Computed values

ZrHfO4 in Pc, yttrium substituting for zirconium, polar orthorhombic phase, Hf and Zr in alternate (001) planes, charge 0, spin 1/2, about C1 symmetry, nucleus: Hf with 7 O at 2.05 to 2.21 Å, 2.16 Å from the atom with the most spin / PBEsol on HSE06 geometries (remark: a lower, rearranged state exists; the isotropic part lacks core polarization) / isotropic hyperfine coupling constant of ¹⁷⁷Hf: -14.9 MHz / dipolar ¹⁷⁷Hf hyperfine coupling constant T (A∥ = a_iso + 2T): 0.42 MHz
monoclinic HfO2, tellurium substituting for oxygen, charge -1, spin 1/2, on the O site with 3 Hf at a mean 2.08 Å, about C1 symmetry, nucleus: Hf with 6 O at 2.10 to 2.24 Å and 1 Te at 2.58 Å, with the most spin / r2SCAN on HSE06 geometries (remark: hardly checked against measurements for such a metal; the orbital term is left out, and may be large; the isotropic part lacks core polarization) / isotropic hyperfine coupling constant of ¹⁷⁷Hf: -25.1 MHz / dipolar ¹⁷⁷Hf hyperfine coupling constant T (A∥ = a_iso + 2T): -5.49 MHz
alpha-Al2O3 in R-3c, hafnium substituting for aluminum next to lanthanum substituting for aluminum, charge +2, spin 1/2, about C1 symmetry, nucleus: Hf with 6 O at 1.99 to 2.08 Å, part of the defect, 5.39 Å from the atom with the most spin / PBEsol on HSE06 geometries (remark: the isotropic part lacks core polarization) / isotropic hyperfine coupling constant of ¹⁷⁷Hf: -0.73 MHz / dipolar ¹⁷⁷Hf hyperfine coupling constant T (A∥ = a_iso + 2T): 0.04 MHz